Relaxed structures from a DFT study of interstitial H near the interface of Al2O3 on cation-terminated In0.5Ga0.5As(001)

They can include metastable forms and reference structures, such as a clean host or a free molecule. Learned potentials proposed many of the starting structures, and made any amorphous part.

A periodic cell (Al58As48Ga28H3In28O98, charge +1), relaxed in HSE06:
263
Lattice="11.849 0 0 0 11.7451 0 0.4268 0.5867 31.418" pbc="T T T"
In 6.502 5.645 0.019
In 0.5 0.093 0.079
Ga 9.078 3.134 0.076
O 7.883 10.59 0.133
Ga 2.669 3.307 0.241
In 11.409 6.611 0.275
In 6.142 0.045 0.466
Ga 2.925 9.147 0.838
Ga 8.971 9.268 0.854
As 4.396 4.732 1.521
As 7.649 1.806 1.654
As 10.258 4.701 1.651
As 1.691 1.667 1.831
As 1.543 7.463 1.822
As 7.529 7.46 1.753
As 10.562 10.768 1.882
As 4.434 10.61 2.004
In 0.052 3.217 3.115
In 5.937 3.263 3.078
Ga 9.032 0.365 3.216
Ga 3.107 6.079 3.183
Ga 8.893 6.067 3.24
In 6.007 8.957 3.292
In 0.095 9.11 3.317
Ga 3.021 0.339 3.393
As 1.69 4.632 4.629
As 7.644 10.54 4.621
As 4.477 1.795 4.715
As 10.323 1.836 4.712
As 7.526 4.626 4.693
As 4.344 7.585 4.731
As 10.31 7.569 4.672
As 1.692 10.544 4.794
In 6.048 0.244 6.127
Ga 3.046 3.215 6.15
In 0.104 6.124 6.111
Ga 8.969 9.073 6.124
In 11.898 0.309 6.157
Ga 8.931 3.225 6.18
In 5.984 6.132 6.165
Ga 3.037 9.076 6.226
As 7.595 1.727 7.643
As 1.674 1.755 7.624
As 4.394 4.671 7.64
As 10.335 4.687 7.614
As 1.655 7.595 7.643
As 7.587 7.628 7.611
As 10.318 10.547 7.609
As 4.433 10.558 7.634
Ga 3.043 0.28 9.075
Ga 8.967 0.259 9.091
In 5.996 3.206 9.096
In 11.916 3.211 9.091
Ga 3.033 6.134 9.09
Ga 8.97 6.163 9.059
In 6 9.079 9.104
In 11.901 9.081 9.081
As 7.602 4.705 10.542
As 1.647 10.563 10.536
As 4.399 1.744 10.566
As 10.337 1.725 10.569
As 1.65 4.698 10.563
As 4.411 7.581 10.564
As 10.332 7.596 10.567
As 7.597 10.543 10.571
Ga 2.997 9.055 11.95
In 6.034 0.309 12.021
Ga 3.017 3.225 11.993
Ga 8.974 3.238 11.988
Ga 8.95 9.048 12.009
In 11.929 0.267 12.056
In 6.026 6.148 12.059
In 11.928 6.153 12.063
As 4.383 10.514 13.36
As 1.644 1.813 13.496
As 7.611 1.828 13.481
As 10.359 4.644 13.528
As 4.393 4.666 13.485
As 1.656 7.655 13.533
As 10.296 10.507 13.48
As 7.639 7.593 13.564
Ga 3.063 12.013 14.766
Ga 8.978 0.316 14.874
Ga 3.023 6.125 14.925
In 5.99 9.155 14.872
In 5.948 3.204 14.987
Ga 8.997 6.055 15.021
In 11.808 9.025 15.006
In 11.924 3.229 15.089
As 1.573 10.697 16.237
As 4.48 1.505 16.343
As 7.432 10.8 16.29
As 4.507 7.567 16.362
As 10.36 1.604 16.488
As 7.637 4.548 16.507
As 1.703 4.763 16.507
As 10.34 7.498 16.625
Ga 2.912 9.066 17.395
Ga 8.74 9.172 17.484
Ga 3.028 2.951 17.608
In 6.469 6.479 17.76
In 0.398 0.517 18.019
Ga 8.867 2.838 17.996
In 6.08 0.429 18.263
In 0.261 6.242 18.274
O 1.71 7.837 18.27
O 7.384 8.2 18.382
O 1.603 2.146 18.578
H 2.971 6.565 18.825
O 7.831 1.529 18.928
O 4.29 3.416 18.93
H 9.624 3.741 19.015
O 2.841 10.028 19.08
O 8.76 10.202 19.108
O 4.362 0.752 19.611
O 3.418 6.146 19.584
Al 1.396 8.984 19.581
O 0.75 4.668 19.728
Al 7.233 9.336 19.749
O 5.742 10.292 19.662
Al 4.648 4.857 19.8
O 6.066 5.897 19.77
O 11.547 9.349 19.782
O 11.664 11.786 19.951
Al 1.157 2.99 20.059
Al 10.214 10.665 20.111
Al 4.061 10.832 20.135
O 11.782 6.975 20.44
Al 4.382 2.301 20.589
Al 8.025 1.509 20.741
O 11.483 2.531 20.82
O 6.296 2.318 20.901
O 2.292 8.369 20.968
O 9.584 0.515 21.107
O 2.593 2.947 21.09
Al 0.456 5.53 21.223
Al 3.105 6.892 21.173
O 7.228 8.243 21.179
Al 11.036 8.368 21.315
O 4.692 4.099 21.375
Al 6.25 6.746 21.362
O 9.632 9.545 21.369
O 8.612 3.122 21.513
Al 11.447 0.866 21.627
O 3.221 10.67 21.792
Al 6.848 3.71 21.949
O 7.353 11.992 21.916
Al 10.336 3.306 21.96
O 2.12 5.666 21.969
O 4.611 6.936 21.997
O 4.336 1.264 22.177
O 10.975 4.938 22.229
O 1.27 0.948 22.389
Al 3.078 4.098 22.445
O 6.968 5.464 22.353
O 9.938 7.419 22.456
Al 8.539 8.579 22.476
O 0.361 9.088 22.492
Al 2.173 9.314 22.48
Al 6.007 1.136 22.637
Al 9.005 11.537 22.8
Al 2.904 12.163 22.801
O 10.887 11.458 23.004
O 11.041 2.339 23.259
O 6.564 2.726 23.38
Al 10.29 6.064 23.498
O 1.63 3.768 23.615
O 2.9 8.092 23.593
O 8.583 9.993 23.632
O 4.172 4.768 23.725
Al 1.059 2.078 23.797
O 7.652 7.718 23.808
Al 11.817 10.238 23.804
Al 3.842 6.568 23.903
O 8.874 1.189 23.952
Al 7.261 6.037 24.066
O 1.805 10.323 24.06
O 8.957 5.209 24.24
O 6.2 0.486 24.384
O 2.822 1.289 24.36
O 11.772 6.376 24.437
Al 7.372 1.785 24.617
Al 1.198 5.13 24.737
O 5.358 6.871 24.713
Al 10.334 1.707 24.925
Al 2.415 8.966 25.075
Al 8.213 8.969 25.076
O 12.113 1.472 25.239
Al 5.078 4.562 25.24
O 6.816 4.79 25.236
O 11.042 9.571 25.226
O 2.639 5.982 25.253
O 6.396 9.573 25.385
O 9.502 7.58 25.543
Al 8.563 4.168 25.714
Al 11.419 7.784 25.707
O 10.27 3.391 25.789
Al 3.712 1.438 25.895
Al 5.437 8.197 25.902
Al 6.116 11.245 25.867
O 4.664 2.982 25.973
O 7.874 2.543 26.06
O 1.264 8.321 26.201
O 3.749 8.756 26.177
O 9.771 0.523 26.285
O 1.066 4.32 26.31
O 4.604 11.797 26.547
O 8.623 9.721 26.673
Al 10.311 10.526 26.696
Al 0.76 1.06 26.844
O 4.551 5.339 26.862
Al 2.644 5.113 27.027
O 2.416 1.483 27.129
Al 11.45 3.681 27.1
O 11.158 6.578 27.051
Al 9.394 6.673 27.052
O 6.607 7.481 27.068
O 12.114 11.187 27.055
O 6.977 12.079 27.211
O 8.724 5.073 27.252
Al 8.486 1.313 27.39
Al 2.623 8.101 27.576
Al 4.871 3.661 27.744
O 11.572 2.08 27.872
O 1.941 6.464 27.976
Al 7.657 8.86 28.018
Al 5.622 6.337 28.098
O 3.125 3.814 28.202
O 10.845 9.465 28.2
Al 12.13 6.219 28.449
O 4.196 7.562 28.357
O 6.071 9.708 28.41
Al 5.441 12.116 28.366
O 4.929 2.097 28.483
O 8.757 2.7 28.531
O 6.265 4.63 28.462
O 8.883 7.49 28.458
Al 0.395 10.412 28.602
Al 8.005 4.249 28.721
O 11.778 4.507 28.688
O 1.991 9.531 28.66
Al 3.1 1.953 28.766
O 9.268 12.092 28.843
O 3.736 11.903 29.143
Al 10.637 1.382 29.247
Al 5.212 8.561 29.399
Al 10.008 8.493 29.452
O 8.461 9.535 29.49
O 6.186 7.109 29.731
O 11.462 7.205 29.676
Al 3.049 10.471 29.748
O 11.801 11.758 29.719
Al 8.102 11.184 29.792
O 6.536 12.026 29.839
O 1.729 2.128 29.913
Al 0.65 3.536 30.026
O 8.307 4.767 30.439
O 10.897 2.68 30.556
O 4.191 9.363 30.558
H 4.135 3.242 30.684
O 1.5 4.642 31.072
O 10.44 8.798 31.179
O 2.162 10.767 31.231

A periodic cell (Al58As48Ga28H3In28O98, net moment 1 μB), relaxed in HSE06:
263
Lattice="11.849 0 0 0 11.7451 0 0.4268 0.5867 31.418" pbc="T T T"
In 6.5 5.651 0.027
In 0.49 0.117 0.076
Ga 9.077 3.147 0.079
O 7.863 10.6 0.131
Ga 2.663 3.317 0.24
In 11.414 6.617 0.275
In 6.134 0.064 0.469
Ga 2.913 9.172 0.84
Ga 8.96 9.28 0.843
As 4.394 4.736 1.522
As 7.649 1.816 1.657
As 10.258 4.711 1.653
As 1.688 1.676 1.832
As 1.543 7.475 1.82
As 7.528 7.468 1.752
As 10.554 10.777 1.875
As 4.431 10.622 2.009
In 0.048 3.22 3.118
In 5.935 3.268 3.082
Ga 9.029 0.368 3.217
Ga 3.106 6.084 3.181
Ga 8.89 6.074 3.241
In 6.003 8.961 3.29
In 0.085 9.117 3.313
Ga 3.015 0.344 3.396
As 1.693 4.631 4.623
As 7.643 10.539 4.617
As 4.476 1.794 4.714
As 10.323 1.834 4.71
As 7.527 4.628 4.692
As 4.345 7.583 4.729
As 10.309 7.57 4.669
As 1.688 10.542 4.791
In 6.046 0.238 6.125
In 0.102 6.118 6.104
Ga 8.966 9.07 6.125
In 11.896 0.304 6.162
Ga 3.046 3.212 6.151
Ga 8.932 3.222 6.18
In 5.982 6.129 6.17
Ga 3.033 9.069 6.224
As 1.677 1.747 7.621
As 7.597 1.718 7.633
As 4.396 4.66 7.638
As 10.339 4.68 7.607
As 1.655 7.578 7.634
As 7.588 7.623 7.609
As 4.435 10.546 7.624
As 10.317 10.537 7.608
Ga 3.047 0.264 9.072
Ga 8.964 0.251 9.092
In 6.001 3.191 9.096
In 11.917 3.202 9.092
Ga 3.029 6.117 9.091
Ga 8.973 6.152 9.059
In 5.996 9.068 9.109
In 11.896 9.055 9.076
As 7.612 4.687 10.532
As 1.654 10.529 10.511
As 4.412 1.718 10.556
As 10.336 1.717 10.559
As 1.655 4.675 10.566
As 4.409 7.56 10.554
As 10.333 7.575 10.569
As 7.595 10.534 10.566
In 11.927 0.228 12.02
In 6.037 0.291 12.04
Ga 3.031 3.191 11.994
Ga 8.98 3.228 11.999
In 6.026 6.122 12.046
Ga 2.994 9.028 11.951
Ga 8.943 9.034 12.009
In 11.926 6.121 12.075
As 4.383 10.483 13.355
As 1.669 1.727 13.454
As 7.619 1.815 13.487
As 4.413 4.63 13.473
As 10.359 4.621 13.544
As 1.65 7.634 13.53
As 7.617 7.58 13.538
As 10.296 10.499 13.457
Ga 3.063 11.95 14.8
Ga 8.987 0.291 14.882
Ga 3.049 6.11 14.905
In 5.971 9.122 14.887
In 11.956 3.132 15.029
In 5.954 3.179 15.016
Ga 8.999 6.09 15.017
In 11.789 9.011 15.003
As 1.587 10.612 16.272
As 7.412 10.796 16.281
As 4.513 1.438 16.354
As 1.792 4.612 16.417
As 4.483 7.541 16.366
As 10.407 1.544 16.495
As 7.648 4.553 16.504
As 10.326 7.512 16.604
Ga 2.969 9.065 17.518
Ga 8.718 9.155 17.451
Ga 3.074 2.871 17.635
In 6.434 6.466 17.773
Ga 8.883 2.811 17.957
In 11.606 5.358 17.996
In 0.465 0.433 18.061
In 6.115 0.401 18.304
O 1.703 7.67 18.26
O 7.371 8.189 18.387
O 1.615 2.116 18.616
H 2.346 6.959 18.556
O 7.87 1.526 18.932
O 4.312 3.386 18.947
H 9.728 3.754 18.911
O 3.141 9.994 19.025
O 8.769 10.178 19.094
O 3.413 6.125 19.526
O 4.395 0.761 19.623
Al 0.968 8.321 19.738
O 5.874 10.378 19.731
O 0.758 4.631 19.806
Al 4.59 4.885 19.781
O 6.086 5.863 19.775
O 11.352 9.239 19.792
Al 7.275 9.325 19.758
O 11.678 11.698 19.974
Al 1.193 2.955 20.11
Al 10.177 10.651 20.112
Al 4.141 10.827 20.147
Al 4.422 2.297 20.584
O 11.892 7.073 20.665
Al 8.052 1.516 20.751
O 11.496 2.491 20.826
O 6.321 2.273 20.902
O 2.295 8.353 20.911
O 9.604 0.521 21.1
O 2.639 2.954 21.115
Al 3.179 6.877 21.052
O 7.228 8.233 21.194
Al 0.537 5.539 21.27
Al 6.249 6.732 21.344
O 4.775 4.085 21.37
Al 10.929 8.424 21.45
O 8.623 3.14 21.488
O 9.552 9.634 21.465
Al 11.457 0.829 21.609
O 3.257 10.67 21.798
Al 10.347 3.308 21.945
Al 6.783 3.727 21.911
O 7.387 11.992 21.938
O 2.2 5.693 21.994
O 4.627 6.977 22.007
O 4.353 1.262 22.188
O 10.988 4.956 22.206
O 1.276 0.95 22.386
Al 3.124 4.11 22.447
O 6.987 5.474 22.353
Al 2.18 9.319 22.414
O 9.859 7.439 22.503
Al 8.452 8.61 22.534
O 0.349 9.146 22.499
Al 6.029 1.143 22.622
Al 9.012 11.519 22.801
Al 2.917 12.158 22.804
O 10.89 11.488 23.033
O 11.05 2.391 23.28
O 6.582 2.742 23.361
Al 10.304 6.056 23.482
O 1.636 3.788 23.602
O 2.888 8.128 23.581
O 4.196 4.792 23.707
O 8.546 10.009 23.698
Al 1.062 2.097 23.784
Al 3.826 6.595 23.821
Al 11.851 10.292 23.829
O 7.595 7.73 23.864
O 8.888 1.197 23.951
Al 7.309 6.02 24.048
O 1.826 10.365 24.051
O 8.981 5.214 24.247
O 6.212 0.508 24.387
O 2.825 1.326 24.353
O 11.773 6.395 24.426
Al 7.387 1.808 24.596
Al 1.206 5.142 24.726
O 5.287 6.846 24.76
Al 10.343 1.724 24.913
Al 2.421 8.997 25.055
Al 8.187 8.981 25.123
O 12.121 1.481 25.234
O 2.647 5.983 25.244
O 11.049 9.599 25.23
Al 5.068 4.701 25.253
O 6.827 4.828 25.252
O 6.373 9.592 25.42
O 9.494 7.61 25.56
Al 8.564 4.179 25.726
Al 11.419 7.81 25.7
O 10.266 3.4 25.802
Al 3.718 1.508 25.881
Al 5.416 8.201 25.908
Al 6.109 11.278 25.867
O 4.643 3.074 25.971
O 7.867 2.556 26.056
O 1.267 8.345 26.185
O 3.74 8.797 26.183
O 9.775 0.542 26.291
O 1.058 4.346 26.308
O 4.607 11.863 26.547
O 8.62 9.742 26.704
Al 10.31 10.547 26.698
Al 0.767 1.084 26.84
O 4.543 5.398 26.907
Al 2.639 5.144 27.018
O 11.16 6.605 27.048
O 2.419 1.524 27.122
Al 11.45 3.7 27.1
Al 9.396 6.693 27.06
O 6.599 7.51 27.086
O 12.117 11.213 27.06
O 6.975 12.096 27.223
O 8.733 5.091 27.261
Al 8.485 1.33 27.383
Al 2.622 8.138 27.568
Al 4.864 3.706 27.738
O 11.579 2.102 27.876
O 1.941 6.498 27.971
Al 7.657 8.877 28.04
Al 5.615 6.371 28.121
O 3.114 3.849 28.207
O 10.85 9.485 28.206
Al 12.133 6.244 28.442
O 4.191 7.611 28.371
Al 5.438 12.167 28.361
O 4.925 2.142 28.48
O 8.764 2.718 28.53
O 6.269 4.659 28.471
O 8.884 7.503 28.472
O 6.092 9.736 28.457
Al 0.395 10.44 28.606
Al 8.006 4.266 28.723
O 11.778 4.532 28.687
O 1.99 9.564 28.663
Al 3.097 1.992 28.758
O 9.259 12.11 28.847
O 3.737 11.938 29.142
Al 10.624 1.407 29.24
Al 5.21 8.592 29.419
Al 10.016 8.51 29.456
O 8.475 9.551 29.508
O 11.467 7.222 29.677
Al 3.05 10.506 29.747
O 11.791 11.784 29.722
O 6.173 7.132 29.754
Al 8.084 11.2 29.786
O 6.53 12.069 29.841
O 1.729 2.153 29.914
Al 0.648 3.557 30.021
O 8.306 4.779 30.444
O 10.895 2.701 30.555
O 4.186 9.399 30.569
H 4.132 3.256 30.685
O 1.496 4.659 31.077
O 10.445 8.807 31.186
O 2.157 10.795 31.231

A periodic cell (Al58As48Ga28H3In28O98, net moment 1 μB), relaxed in HSE06:
263
Lattice="11.849 0 0 0 11.7451 0 0.4268 0.5867 31.418" pbc="T T T"
In 6.513 5.645 0.026
In 0.506 0.105 0.08
Ga 9.091 3.141 0.08
O 7.883 10.596 0.137
Ga 2.679 3.311 0.243
In 11.428 6.609 0.278
In 6.149 0.055 0.471
Ga 2.927 9.159 0.839
Ga 8.975 9.27 0.849
As 4.41 4.729 1.52
As 7.663 1.81 1.654
As 10.271 4.703 1.653
As 1.702 1.669 1.831
As 1.557 7.465 1.821
As 7.538 7.46 1.751
As 10.569 10.77 1.874
As 4.442 10.612 2.006
In 0.061 3.212 3.118
In 5.948 3.26 3.081
Ga 9.043 0.362 3.215
Ga 3.12 6.075 3.181
Ga 8.902 6.067 3.24
In 6.014 8.953 3.291
In 0.1 9.111 3.312
Ga 3.028 0.335 3.395
As 1.707 4.624 4.62
As 7.657 10.533 4.612
As 4.489 1.787 4.71
As 10.336 1.827 4.709
As 7.54 4.622 4.69
As 4.356 7.574 4.728
As 10.321 7.565 4.663
As 1.7 10.536 4.789
In 6.061 0.233 6.121
Ga 3.059 3.204 6.148
In 0.117 6.115 6.097
Ga 8.979 9.065 6.121
In 11.908 0.297 6.162
Ga 8.944 3.217 6.178
In 5.996 6.122 6.17
Ga 3.044 9.062 6.222
As 1.69 1.742 7.616
As 7.608 1.714 7.629
As 4.409 4.652 7.635
As 10.355 4.678 7.595
As 1.663 7.574 7.632
As 7.601 7.619 7.604
As 4.447 10.541 7.615
As 10.328 10.531 7.604
Ga 8.992 6.15 9.05
Ga 8.976 0.248 9.088
Ga 3.06 0.257 9.066
In 6.012 3.184 9.097
In 11.93 3.202 9.083
Ga 3.04 6.11 9.086
In 6.007 9.066 9.1
In 11.906 9.052 9.078
As 10.349 1.719 10.546
As 7.634 4.684 10.516
As 4.417 7.559 10.541
As 1.667 10.529 10.507
As 4.422 1.707 10.553
As 1.668 4.668 10.563
As 10.342 7.573 10.569
As 7.602 10.532 10.558
Ga 3.004 9.022 11.946
In 11.945 0.242 12.01
In 6.048 0.284 12.042
Ga 3.039 3.177 11.991
Ga 8.996 3.227 11.99
In 6.05 6.126 12.017
Ga 8.947 9.035 12.006
In 11.946 6.123 12.071
As 4.452 4.619 13.432
As 4.39 10.476 13.356
As 10.302 10.518 13.431
As 1.674 1.729 13.47
As 7.633 1.816 13.478
As 10.373 4.623 13.535
As 1.668 7.633 13.528
As 7.61 7.586 13.534
Ga 3.063 11.93 14.809
Ga 9 0.296 14.876
Ga 3.102 6.092 14.862
In 5.962 9.117 14.907
In 11.947 3.138 15.047
In 5.97 3.179 15.006
Ga 9.006 6.096 14.993
In 11.79 9.039 14.974
As 4.535 1.426 16.342
As 1.602 10.584 16.282
As 7.414 10.808 16.272
As 1.864 4.592 16.361
As 4.472 7.518 16.38
As 10.411 1.543 16.506
As 7.676 4.543 16.49
As 10.313 7.549 16.553
Ga 8.727 9.18 17.438
Ga 3.096 2.852 17.613
Ga 2.856 8.932 17.566
In 6.478 6.471 17.736
Ga 8.91 2.82 17.979
In 11.983 5.776 17.97
In 0.485 0.433 18.051
In 6.126 0.395 18.295
O 1.62 7.614 18.294
O 7.389 8.194 18.378
O 1.638 2.122 18.604
O 7.871 1.524 18.933
O 4.317 3.401 18.943
H 2.836 6.443 18.891
H 9.675 3.729 18.992
O 3.129 9.954 19.017
O 8.779 10.183 19.1
O 4.401 0.758 19.628
O 3.469 6.157 19.589
Al 0.977 8.333 19.736
Al 7.283 9.328 19.748
O 5.872 10.369 19.721
O 0.859 4.677 19.807
Al 4.673 4.851 19.796
O 6.099 5.886 19.767
O 11.353 9.249 19.826
O 11.692 11.711 19.969
Al 1.217 2.983 20.087
Al 10.189 10.662 20.115
Al 4.133 10.812 20.12
Al 4.428 2.289 20.596
Al 8.065 1.516 20.743
O 11.915 7.092 20.71
O 11.529 2.515 20.823
O 6.336 2.303 20.909
O 2.303 8.378 20.928
O 9.625 0.541 21.1
O 2.653 2.94 21.12
Al 3.173 6.93 21.168
O 7.251 8.241 21.191
Al 0.543 5.543 21.275
Al 6.287 6.736 21.347
O 4.762 4.102 21.381
O 8.644 3.139 21.506
Al 10.942 8.445 21.468
O 9.559 9.671 21.49
Al 11.48 0.841 21.6
O 3.267 10.683 21.795
Al 10.373 3.312 21.945
Al 6.862 3.718 21.938
O 7.401 11.998 21.93
O 2.217 5.693 22.011
O 4.666 6.966 22.008
O 4.377 1.276 22.198
O 10.996 4.963 22.208
O 1.292 0.95 22.39
O 7.01 5.473 22.357
Al 2.184 9.347 22.427
Al 3.135 4.101 22.454
O 9.868 7.456 22.509
Al 8.463 8.626 22.541
O 0.361 9.161 22.521
Al 6.05 1.144 22.631
Al 2.938 0.428 22.797
Al 9.037 11.513 22.792
O 10.911 11.501 23.037
O 11.07 2.395 23.281
O 6.605 2.74 23.378
Al 10.307 6.067 23.482
O 1.65 3.788 23.607
O 2.906 8.114 23.566
O 4.207 4.78 23.729
O 8.555 10.02 23.712
Al 1.074 2.096 23.786
Al 11.865 10.306 23.845
O 8.906 1.192 23.948
Al 3.84 6.579 23.876
O 7.61 7.738 23.864
Al 7.303 6.034 24.065
O 1.846 10.359 24.064
O 8.987 5.225 24.253
O 6.228 0.502 24.39
O 2.842 1.322 24.354
O 11.782 6.395 24.426
Al 7.411 1.794 24.607
Al 1.212 5.142 24.73
O 5.325 6.854 24.755
Al 10.359 1.718 24.91
Al 2.435 8.981 25.051
Al 8.203 8.983 25.13
O 12.137 1.473 25.234
O 2.651 5.991 25.249
O 11.06 9.602 25.238
Al 5.096 4.637 25.256
O 6.843 4.816 25.254
O 6.391 9.589 25.427
O 9.508 7.611 25.565
Al 8.583 4.176 25.723
Al 11.429 7.81 25.702
O 10.285 3.398 25.798
Al 3.73 1.481 25.886
Al 5.438 8.2 25.915
Al 6.126 11.272 25.871
O 4.672 3.034 25.98
O 7.889 2.553 26.061
O 1.28 8.338 26.182
O 3.754 8.779 26.175
O 9.789 0.539 26.292
O 1.075 4.339 26.308
O 4.62 11.841 26.552
O 8.634 9.74 26.713
Al 10.322 10.545 26.706
Al 0.779 1.077 26.842
O 4.559 5.373 26.891
Al 2.654 5.133 27.023
O 11.174 6.6 27.048
O 2.433 1.51 27.126
Al 11.465 3.694 27.101
Al 9.41 6.688 27.062
O 6.621 7.498 27.084
O 12.13 11.207 27.064
O 6.989 12.095 27.224
O 8.749 5.085 27.261
Al 8.502 1.325 27.388
Al 2.635 8.127 27.564
Al 4.879 3.687 27.746
O 11.592 2.096 27.875
O 1.956 6.489 27.971
Al 7.672 8.87 28.046
Al 5.633 6.356 28.112
O 3.131 3.837 28.207
O 10.864 9.478 28.21
Al 12.147 6.237 28.444
O 4.209 7.594 28.356
Al 5.454 12.151 28.368
O 4.939 2.126 28.491
O 8.78 2.711 28.534
O 6.283 4.646 28.466
O 8.9 7.496 28.476
O 6.101 9.722 28.451
Al 0.41 10.432 28.608
Al 8.023 4.259 28.724
O 11.794 4.525 28.688
O 2.005 9.552 28.659
Al 3.111 1.976 28.764
O 9.277 12.102 28.847
O 3.751 11.924 29.145
Al 10.643 1.4 29.244
Al 5.221 8.576 29.414
Al 10.031 8.503 29.461
O 8.487 9.544 29.513
O 6.187 7.117 29.747
O 11.483 7.216 29.679
Al 3.064 10.49 29.747
O 11.808 11.776 29.723
Al 8.106 11.194 29.793
O 6.547 12.053 29.843
O 1.742 2.143 29.913
Al 0.663 3.55 30.024
O 8.32 4.774 30.443
O 10.91 2.695 30.555
O 4.197 9.379 30.565
H 4.144 3.247 30.684
O 1.513 4.652 31.074
O 10.46 8.799 31.19
O 2.17 10.781 31.228
